ZrPbO3 (Pm-3m), at 5 GPa by SevenNet-l3i5 (machine-learned potential) => G_Hill 77.96 GPa, E_Hill 203.5 GPa, C11 330.4 GPa, C12 96.08 GPa, C44 59.03 GPa, Voigt-Reuss-Hill Poisson ratio ν_VRH 0.305 [lab value: ZrPbO3 (cubic perovskite, Pm-3m) at ambient pressure: C11 212 GPa (single crystal, paraelectric phase, 151 K above Tc, slightly clamped, Brillouin light scattering), C44 71.3 GPa (single crystal, paraelectric phase, about 151 K above the antiferroelectric transition, Brillouin light scattering)]
PbCa3S (Pm-3m), at 1 GPa by GGA-PBEsol (remark: doubtful: differences from other cells or methods may come from unequal k-meshes, smearings or other settings) => G_Hill 30.42 GPa, E_Hill 74.28 GPa, C11 111.8 GPa, C12 10.61 GPa, C44 21.35 GPa, Voigt-Reuss-Hill Poisson ratio ν_VRH 0.221